First-principles data

[r2SCAN meta-GGA] wurtzite aluminium nitride in P6₃mc, Ga_Al–Si_Al complex, charge +1, atom: N with 1 Si at 1.77 Å, 2 Al at 1.93 to 1.94 Å and 1 Ga at 2.00 Å, 1.8 Å from the defect: Bader charge of N (ground state) = -2.22 e, change in the Bader charge of N (from the perfect crystal) = 0.19 e